First-principles data

r²SCAN run on HgZnS2 (Pna21), (010) surface plane, t_film = 15.9 Å finished: ionization potential (IP) = 6.0 eV
PBEsol run on PdAu2Sn2Sb2 (C2/m) finished: average volume per atom = 23 A^3/atom
TM run on wurtzite-stannite Cu2HgGeS4, point defect In_Ge, 1-in-4 replacement (remark: doubtful: it includes the strain energy of another functional's geometry) finished: substitutional energy = 0.0 eV
PBEsol+DMFT run on Ta2CrFe3 (R-3m) finished: largest paramagnetic-state d-shell local moment at long times = 0.423 μ_B, maximum equal-time d-shell moment = 1.961 μ_B
vdW-DF3-opt2 run on In5AlAs3Sb3 (Pm), neutral point defect V_In (site 2 of 5), pure-element reservoirs, 24-atom supercell (remark: doubtful: it includes the strain energy of another functional's geometry) finished: ΔE_f = 2.3 eV
r²SCAN run on Ca2Zn2Bi3 (P-1), point defect In_Bi (next to 1 Bi, 6 Ca and 1 Zn), 1-in-12 replacement finished: substitutional energy = 0.6 eV
PBEsol run on Hf2PdGe2 (P4/mbm), (100) surface plane, t_film = 13.1 Å finished: electron work function = 3.7 eV
PBEsol run on ScTi3In3 (P63/m), (0001) surface plane, t_film = 4.7 Å finished: surface energy σ = 1.3 J/m2